DFT results

r2SCAN+rVV10 run on KNd3Te8 (P21/c) finished: volume per atom = 33 Å³ per atom
DFT (r2SCAN) run on LiAgCu2Cl4 (I-42m, tetragonal) finished: volume per atom = 21 Å³ per atom
DFT (r2SCAN) run on Sc2IrSi (Amm2, orthorhombic) finished: volume per atom = 19 Å³ per atom
DFT (r2SCAN) run on Pd5SnP (P4/mmm, tetragonal) finished: volume per atom = 16 Å³ per atom